When Al$_2$Ga$_2$InP$_5$ in Imm2, #44 is calculated with GFN1-xTB (tight binding), the Debye temperature derived from elastic moduli is 377.0 K.
We ran DFT-PBEsol on Au$_2$ZrSr in P4/mmm, #123 and found that its Debye temperature derived from elastic moduli is 186.6 K.